Simulation summary

Calculations on the reaction HCl* → Cl* + H* on Ru/Si-terminated CsCl-type RuSi(110) precovered with 6.2 P per nm² (0.97 nm² cell) with rev-vdW-DF2 yield a d(Cl–H) at the transition state for the bond being cleaved of 1.53 angstrom, a magnitude of the TS imaginary frequency with the slab atoms held fixed of 333 cm⁻¹, a transition-state net Bader charge of the adsorbate of -0.21 e and a zero-point energy contribution to the forward activation barrier of -0.07 eV.

With HSEsol, we obtain for the hafnium–magnesium complex (Hf_Al–Mg_Al) in θ-aluminum oxide [C2/m] (in its lowest form at each charge) (remark: the supercell may bias an open shell's anisotropy; not checked against measurements) a change in formation energy per unit tensile biaxial strain in the (001) plane for charge state -1 with the Fermi level at the valence band maximum of -391 meV/% and a dE_f/dε (uniaxial stress ∥ [100], tensile ε > 0, q = -1, E_F = E_VBM) of -94 meV/%.

Calculations on Ti(N(CH3)2)4 adsorbed on Si-terminated C54-TiSi2(111) precovered with 7.7 CH3 per nm² (1.82 nm² cell) with rev-vdW-DF2 (remark: this method missed its lab check on clean surfaces; the surface itself rearranges; the clean surface was searched harder than the layer; it binds differently on the clean surface) yield an adsorption energy difference from the bare surface (positive if weaker) of 1.30 eV.

Calculations on an adlayer of atomic Al on Al/Cu-terminated η2-CuAl(001) (axes b < c < a) (1.23 nm² cell) with optB88-vdW//rev-vdW-DF2 (remark: not checked against measurements; the surface itself rearranges) yield a ΔE_f per adsorbate at 16.2 nm^-2 vs. Al(s), mean of 0.00 eV.

Calculations on gaseous CF3CH2CHF2 (name: 1,1,1,3,3-pentafluoropropane) with binary-encounter-Bethe (BEB) theory on G0W0 levels//ωB97X-D3(BJ) (remark: not checked against measurements) yield an electron energy at the ionization cross section maximum of 111 eV.

With HSE06, we obtain for the magnesium–hydrogen complex (Mg_Ga–H_i) in gallium(III) arsenide (charge -1, spin 1/2, about Cs symmetry, nucleus: Ga with 4 As at 2.46 to 2.57 Å, 4.21 Å from the atom with the most spin) (remark: this charge is never the stable one; not fully relaxed; the isotropic part lacks core polarization) an isotropic hf interaction constant a of ⁶⁹Ga of 1397 MHz and an axial hyperfine coupling constant b of ⁶⁹Ga (with A∥ = a + 2b) of 43.0 MHz.

With optB88-vdW//rev-vdW-DF2, we obtain for the reaction SiH4* → SiH3* + H* on Ni/Si-terminated NiSi(111) precovered with 6.9 Cl per nm² (1.16 nm² cell) (remark: the same calculation in rev-vdW-DF2 missed its lab check on clean surfaces' barriers; any barrier to entering the layer is left out) a transition-state energy relative to the gas-phase reactant of 0.19 eV.

Calculations on an ordered monolayer of the carboxylic acid C7H6O2 (R-COOH → RCOO* + ½ H2, R = phenyl) on clean Rh(111) (4.6 molecules per nm², 2 per cell) with rev-vdW-DF2 yield a mean molecule–substrate bond count of 2 per molecule and an average distance from the adsorbate's O to the surface Rh atoms it is bonded to of 2.08 angstrom.

Calculations on an F atom (bonded to La of the surface; accepting 3 H bonds from O) of reacted XeF2 (split into Xe (with no bond to the surface) and 2 × F (on La)) on hexagonal La2O3(0001) hydroxylated to 10.0 OH groups/nm² (coverage 0.83 per nm²) with r2SCAN ΔSCF on r2SCAN+rVV10 geometries (remark: not checked against measurements; one of several forms of this termination; the surface is metastable, as it has a lower form; other products may be lower) yield a F 1s CLS in the initial-state approximation, relative to F bonded to Xe in isolated XeF2 molecules of -3.79 eV.

With HSE06, we obtain for the manganese–sulfur complex (Mn_Ga–S_N) in gallium(III) nitride (net spin 3 μB at charge +2 and 4 μB at charge +1) (remark: the pair isn't bound at some charges; such barriers missed their lab check, and real ones can be far lower) a Marcus electron-capture barrier, q = +2 of 2.37 eV, a classical barrier for hole capture at charge state +1 (configuration-coordinate diagram) of 0.03 eV and a Marcus activation energy for hole capture by the defect in charge state +1 of 0.03 eV.

With r2SCAN-D4/SMD//B3LYP-D4, we obtain for the hydrolysis of the Si–C bond of SiF3-CH3 (a low-k organosilicate cluster model) in aqueous solution (6 further explicit waters, in pure water, associative path) (remark: this method missed its lab check) a G(reactant complex) − G(separated reactants) at 25 °C of 23.8 kJ/mol, a first transition-state free energy referenced to the reactants at infinite separation (silicon–oxygen bond formation, 25 °C) of 34.6 kJ/mol, a Gibbs free energy of the first intermediate (adduct) relative to the separated reactants at 25 °C of 24.9 kJ/mol, a Gibbs energy ΔG of the 2nd intermediate (addition complex) relative to the infinitely separated reactants at 25 °C of 14.3 kJ/mol, a Gibbs free energy of TS3 relative to separated reactants, Si-C cleavage with H transfer, at 25 °C of 124.4 kJ/mol and a Gibbs energy ΔG of the post-reactive complex relative to the reactants at infinite separation (25 °C) of -80.0 kJ/mol.

With r²SCAN, we obtain for Pd at the coincidence interface of Ir(111) with Ti-terminated TiN(111) (most stable site, one solute atom per 1.02 nm², matched at 16:13 surface cells, rotated by 13.9°, TiN strained by 0.8% and 0.8%) (remark: an idealized interface, with no sites tried inside the TiN) a nearest Ti neighbor distance of the Pd solute of 2.39 angstrom, a nearest Ir neighbor distance of the Pd solute of 2.70 angstrom, a Bader charge of the Pd solute of -0.27 e, a Hirshfeld-partitioned magnetic moment of solute Pd of 0.00 Bohr magnetons and a Voronoi cell volume of the Pd solute of 14.9 Å3.

Calculations on a magnesium dopant on a boron site (Mg_B) in c-boron nitride (charge +1, spin 1, about C3v symmetry, nucleus: Mg with 4 N at 1.82 to 1.85 Å, part of the defect, 1.85 Å from the atom with the most spin) with r2SCAN on HSE06 geometries (remark: probably depends on the cell's size; the isotropic part lacks core polarization) yield an A_iso(²⁵Mg) of 4.96 MHz and a b(²⁵Mg) = (A∥ − a)/2 of 1.17 MHz.

Calculations on an O atom (bonded to 3 In and 1 Zn; 3.65 Å from the defect) at interstitial H (charge -1; as a hydroxyl; nearest metals In at 2.5 Å, In at 2.7 Å, In at 2.8 Å, In at 2.8 Å and In at 3.1 Å) in amorphous oxide of In and Zn in the atomic ratio 1:1 with HSE06 on r2SCAN geometries (remark: such values missed their lab check; a learned potential made the glass; it may ionize in a larger cell; metals trap two of the electrons, and in HSE06 such forms are almost never as stable as charge +1; the sign means little, as η is near 1) yield a C_Q (e²qQ/h) of ¹⁷O of -1.85 MHz.

With r2SCAN+rVV10, we obtain for S-substituted MgO(100) (11.4 O per nm² replaced, starting from the bare surface) (1.41 nm² cell) (remark: a rebuilt layer, which a real surface needn't reach; from a provisional projection; the slab may be too thin) an average ICOHP(S–Mg) (added S bound to 5 Mg, one or more of which sit over 0.6 Å above it) of -1.29 eV and an average S-Mg bond order (ICOBI) for added S bonded to 5 Mg (at least one of them more than 0.6 Å above the S) of 0.18.

Calculations on Cd on Ga's site next to N on P's site in zinc-blende GaP [F-43m] (charge -1, C3v symmetry, local vibrational mode: the highest of 2, 2-fold degenerate) with r²SCAN yield a proportion of the vibrational mode's kinetic energy localised on the nitrogen of the defect of 0.92, a largest single-atom fractional contribution to the mode kinetic energy among the 3 Ga neighbors 1.99 Å away from the N of the defect of 0.02, a mode KE fraction on one Ga at 1.99 Å from defect N (2nd highest of 3 values) of 0.02 and a fraction of the mode's kinetic energy on a Ga atom 1.99 Å from the defect's N atom (3rd largest fraction among 3 such atoms) of 0.02.

Calculations on Pd on Ga's site in Ga3AlP4 [P-43m] (an ordered alloy) with HSE06 (remark: less sure for a partly filled d or f shell) yield a donor level (+/0) above E_v of 0.36 eV, a donor level (+/0) below E_c of 1.92 eV, an acceptor level (0/-) above E_v of 1.00 eV, an acceptor level (0/-) below E_c of 1.29 eV, a double acceptor level (-/2-) above E_v of 1.37 eV and a double acceptor level (-/2-) below E_c of 0.91 eV.

Calculations on NH2 adsorbed on fluorinated bixbyite Y2O3(111), with 9.3 F per nm² (coverage 0.52 per nm², intact) with r2SCAN+rVV10 (remark: one of several forms of this termination) yield a length of the shortest adsorbate-to-surface N-Y bond of 2.50 angstrom and a largest change in N–H bond distance upon adsorption of -0.005 angstrom.

Calculations on an O atom (bonded to 2 Si at 1.62 to 1.63 Å with an angle of 168°; 2.2 Å from the defect's centre; 3.1 Å into the amorphous SiO2 from the interface) at an O vacancy (charge 0; 1.0 Å into the amorphous SiO2 from the interface) in a stack of Si(111) with an overlayer of SiO2 with r2SCAN ΔSCF on HSE06 geometries (remark: atoms' shifts narrowly missed their lab check; one small model of the interface) yield an O 1s core-level shift relative to the same atom in the defect-free structure of -0.23 eV.

With r2SCAN+rVV10, we obtain for a C atom (in C2H6In; bonded to 3 H and In; one of 2 alike) of the adsorbed product of the step InMe3 → InMe2* + Me* on W(110)-(2×1)-O (θ = 1/2, 3-fold hollow sites) (coverage 0.88 per nm²) (remark: the product may have lower forms) a C–H bond length of 1.09 angstrom, a C–In bond length of 2.18 angstrom and a height z (z = 0 at the top heavy atom of the adsorbate-free surface) of 2.5 angstrom.

With TASK, we obtain for an O vacancy with added 2 H near the interface of HfO2 on Si(001) (6.5 Å into the amorphous HfO2 from interface 1, the upper (001) face of Si against HfO2) (remark: one site in one model; the same calculation in HSE06 missed its lab check) an ε(+2/0) − E_VBM, Si of 0.74 eV.

Calculations on the reaction Al-O + H2 → Al-H + H-O of one molecule with one Al-O bond in Al2SiO5 with an amorphous structure (lowest found in a search over such bonds) with r2SCAN on r2SCAN+rVV10 geometries (remark: the same calculation in r2SCAN+rVV10 missed its lab check on reaction energies; a learned potential made the glass; the search is unsure in glasses with a metal; the attacked bond doesn't fully break) yield an E(product) − E(empty glass) − E(free molecule) of 0.37 eV.

With TASK, we obtain for a Ga vacancy holding 3 added H near the Al2SiO5-on-GaN(0001) interface (3.5 Å into the GaN from interface 1, the Ga face, (0001), of GaN against Al2SiO5) (remark: one site in one model; shallow levels aren't counted; includes a wider rearrangement of the stack; its depth differs with its charge) a lowest-energy charge state with the Fermi level at the GaN valence band edge of 6 e and an equilibrium charge state with E_F at the conduction band edge of GaN of 0.00 e.

With transition-state theory on PBEsol with r2SCAN+rVV10's prefactor, we obtain for Ge/Ag(100) (single adatom) (remark: the same calculation in r2SCAN+rVV10 missed its lab check on barriers) a site-to-site jump frequency per path along the easiest direction at 25 °C of 0.15 s⁻¹, a site-to-site jump frequency per path along the easiest direction at 100 °C of 73 s⁻¹, a site-to-site jump frequency per path along the easiest direction at 250 °C of 82000 s⁻¹ and a site-to-site jump frequency per path along the easiest direction at 400 °C of 4e+06 s⁻¹.

With HSE06 on r2SCAN geometries, we obtain for an O atom (of a hydroxyl; neighbours Zn at 1.92 Å (which has 4 O), Zn at 2.11 Å (4 O), Zn at 2.21 Å (4 O); H at 0.976 Å; 0.98 Å from the defect) at interstitial H (charge +1; as a hydroxyl; nearest metals Zn at 2.4 Å, Zn at 2.4 Å, Zn at 2.4 Å, Zn at 2.7 Å and Ga at 2.7 Å) in amorphous oxide of Ga and Zn in the atomic ratio 1:1 (remark: such values missed their lab check; a learned potential made the glass) a C_Q (e²qQ/h) of ¹⁷O of -6.06 MHz and a η_Q of 0.77.

Calculations on (0001)-oriented AlN with OH (θ = 0.75) and H2O (θ = 0.25) preadsorbed on separate top Al atoms, plus HCl adsorbed at an areal density of 8.0 × 10¹⁴ cm⁻² (1.00 nm² cell) with r2SCAN+rVV10 (remark: a rebuilt layer, which a real surface needn't reach; the polar slab has an unscreened field; the starting surface has a lower form) yield an initial-state mean Bader charge of the surface aluminum atoms that go on to bond 1 added Cl of 2.52 e, a Q_Bader (mean, after modification) of surface Al bonded to 1 added Cl of 2.50 e, a pre-modification average Al–N back-bond distance (bonds that remain unbroken) at surface Al sites that bind 1 added Cl of 1.884 angstrom and a mean Al–N back-bond length after modification, intact back bonds of surface Al bonded to 1 added Cl of 1.880 angstrom.

With HSE06 + transition-state theory with a kT/h prefactor, we obtain for a Si dangling bond backed by two Si and one Ge near the interface of the HfO2/SiO2 stack on Si0.75Ge0.25(001) strained to Si (0.4 Å into the Si0.75Ge0.25 from interface 1, the upper (001) face of Si0.75Ge0.25 against SiO2, total charge 0, reaction: Si-H + H2O → Si-OH + H2) (remark: one path at one site in one model; the molecule starts bonded to another atom; not checked against measurements) a log10 of the forward rate constant (s⁻¹) from the ZPE-corrected barrier at 125 °C of -23.4 and a log10 of the forward rate constant (s⁻¹) from the ZPE-corrected barrier at 400 °C of -8.3.

Calculations on V_O in a-Ga-Zn-O (Ga:Zn = 5:1) (mean over 17 sites with 3 Ga around the O site) with HSE06 (remark: a learned potential made the glass; not checked against measurements) yield a lowest vacancy hopping barrier for a single hop in the +2 charge state of 0.60 eV.

Calculations on SrZrO3 perovskite with 2 Na on Sr sites and 1 oxygen vacancy per 8 f.u. (lowest arrangement found, stress-free, space group Pm, pseudocubic axes a ≤ b ≤ c) with PBEsol (remark: not checked against measurements; the cell is polar, so this may be a frozen ferroelectric's response; includes local shifts around the defects) yield an ionic polarisation using formal charges of 6.4 μC cm⁻².

With rev-vdW-DF2, we obtain for an ordered monolayer of the carboxylic acid C12H24O2 (R-COOH → RCOO* + ½ H2, R = undecyl) on clean Ir(111) (3.93 molecules per nm², 1 per cell) (remark: not checked against measurements; a thicker slab probably binds a little more strongly) a ΔE_rxn per molecule (vs uncoated surface + gas, negative if favourable) of -1.62 eV and a ΔE_rxn per unit area (vs uncoated surface + gas, negative if exothermic) of -6.4 eV/nm².

With HSE06, we obtain for the aluminum–hydrogen complex (Al_Si–H_i) in sinoite (disilicon dinitride oxide) (in its lowest form at each charge) (remark: not checked against measurements) a lowest principal value of the force dipole tensor at defect charge q = 0 (positive when it dilates the crystal) of 1.5 eV, an intermediate eigenvalue of the elastic dipole tensor in charge state 0 (positive for lattice expansion) of 4.5 eV and a largest eigenvalue of the defect force-dipole tensor at charge 0 (positive when the defect expands the lattice) of 6.3 eV.

Calculations on an O atom (bonded to 1 In, 1 Ga and 1 Zn; 3.25 Å from the defect) at an O vacancy holding one H (charge +1; as H on metal; the missing O was bonded to 2 In, 1 Ga and 1 Zn; nearest metals Ga at 1.6 Å, Zn at 2.1 Å, In at 2.4 Å, In at 2.5 Å and Ga at 3.2 Å) in a-InGaZnO (In:Ga:Zn = 4:1:1) with HSE06 on r2SCAN geometries (remark: such values missed their lab check; a learned potential made the glass) yield a C_Q (e²qQ/h) of ¹⁷O of 5.38 MHz.